Simulation summary

DFT (PBEsol) gives trigonal RbCdInCl6 in #149 a static dielectric constant ε0 of 6.5. DFT (PBEsol) gives MnFe8Pd3 in Pmmm a lowest q = 0 optical phonon frequency ν_opt (minus sign if imaginary) of 115.3 1/cm. WC predicts that tetragonal Zr2TiMg3 in #123 has a D(E) averaged from about 0.2 eV below to about 0.2 eV above EF of 0.722 states/eV per atom. DFT (r2SCAN) gives tetragonal LaLuP2 in #123 (P2/m order with 67% unlike pairs) a V/N of 24.7 Å³/atom. DFT-LDA predicts that tetragonal Au2NiSn in #123 (remark: doubtful) has a Fermi-surface average of vF of 6.037 10⁵ m/s. hybrid DFT (HSE06) gives monoclinic Na3Mn2AsO6 in #12 (on the lattice of Na3Mn2SbO6) a theoretical energy gap of 2.53 eV. DFT (r2SCAN) predicts that orthorhombic Hg3TeSe2 in #36 (-3% uniaxial strain along [001], other dimensions held) has an E_strain of 7.143 meV atom⁻¹ and an axial stress under uniaxial loading (tensile positive) of -2.405 GPa. PET-OMat-S (machine-learned potential) gives monoclinic ordered Hf2PdAs0.75P0.25 in #8 a formation energy per atom of -0.80 eV per atom.